DFT results

tetragonal InTaO₄ (I4₁md); r2SCAN; formation energy -2.57 eV atom⁻¹
monoclinic InGaAl₂Bi₃As (Cm); r2SCAN; formation energy -0.12 eV atom⁻¹
tetragonal MgTi₃O (P4/mmm); r2SCAN; formation energy -1.05 eV atom⁻¹
TlTiTaO5 (Pnma); HSE06+D3; formation energy -2.62 eV atom⁻¹
monoclinic LaGdFe₂O₆ (Pm); r2SCAN; formation energy -2.64 eV atom⁻¹
tetragonal CuScTe₂ (I4̄2d); HSE06+D3; formation energy -0.70 eV atom⁻¹
tetragonal P₂O₅ (P4₁2₁2); r2SCAN; formation energy -2.09 eV atom⁻¹ [lab value: P4O10 (phase not stated): formation enthalpy -3008 kJ/mol, or -2.227 eV/atom (298 K)]
cubic Zn₄Be₃Ge₃O₁₃ (P4̄3n); r2SCAN; formation energy -2.04 eV atom⁻¹